bare ruthenium(0001), pentakis(dimethylamido)tantalum adsorbed on a full inhibitor layer of butanethiol (bound by BuSH → C4H9S* + ½ H2; 5.7 per nm²), supercell area of 1.57 nm² / r2SCAN+rVV10 / closest approach of the molecule's Ta to any inhibitor H atom: 3.14 Å / z(Ta, precursor) − z(top heavy atom, undisturbed layer): 3.8 Å / q_Bader of the adsorbed molecule: 0.02 e
bare Cu(111), pentakis(dimethylamido)tantalum adsorbed on a full inhibitor layer of acetylacetone (enol) (bound by Hacac → C5H7O2* + ½ H2; 2.7 per nm²), 1.48 nm² cell / r2SCAN+rVV10 / closest approach of the molecule's Ta to any inhibitor H atom: 3.27 Å / z(Ta, precursor) − z(top heavy atom, undisturbed layer): 4.3 Å / q_Bader of the adsorbed molecule: 0.01 e